A defect pair of a phosphorus vacancy defect and a carbon substitutional on phosphorus (Vac_P–C_P) in InP (charge +1, spin 1/2, about Cs symmetry, nucleus: In with 3 P at 2.53 to 2.54 Å, with the most spin) was studied in HSE06 (remark: this charge is never the stable one; the isotropic part lacks core polarization), where its Fermi contact hyperfine parameter a of ¹¹⁵In equals 585 MHz and its axial component of the ¹¹⁵In hyperfine tensor, (A∥ − a_iso)/2 equals 74.2 MHz.
Within HSE06, a defect pair of an oxygen interstitial and a hafnium substitutional on indium (O_i–Hf_In) in cubic In2O3 (charge 0, spin 1/2, on the In site with 6 O at a mean 2.19 Å, about C1 symmetry, nucleus: In with 6 O at 2.10 to 2.23 Å, 2.1 Å from the atom with the most spin) (remark: this charge is never the stable one; the isotropic part lacks core polarization) is found to have a Fermi contact hyperfine parameter a of ¹¹⁵In of -68.3 MHz and an axial component of the ¹¹⁵In hyperfine tensor, (A∥ − a_iso)/2 of -1.77 MHz.
A defect pair of a niobium substitutional on hafnium and an indium substitutional on hafnium (Nb_Hf–In_Hf) in monoclinic HfO2 (charge +1, spin 1/2, about C1 symmetry, nucleus: In with 7 O at 2.09 to 2.34 Å, part of the defect, 2.21 Å from the atom with the most spin) was studied in r2SCAN on HSE06 geometries (remark: the isotropic part lacks core polarization), where its Fermi contact hyperfine parameter a of ¹¹⁵In equals -73.6 MHz and its axial component of the ¹¹⁵In hyperfine tensor, (A∥ − a_iso)/2 equals -1.69 MHz.
A defect pair of a zinc-on-gallium antisite defect and a lithium substitutional on zinc (Zn_Ga–Li_Zn) in InGaZnO4 (space group P2/m, No. 10) (Ga and Zn ordered in rows, charge +1, spin 3/2, about C1 symmetry, nucleus: In with 6 O at 2.15 to 2.24 Å, 4.45 Å from the atom with the most spin) was studied in HSE06 (remark: the isotropic part lacks core polarization), where its Fermi contact hyperfine parameter a of ¹¹⁵In equals -16.9 MHz and its axial component of the ¹¹⁵In hyperfine tensor, (A∥ − a_iso)/2 equals 0.27 MHz.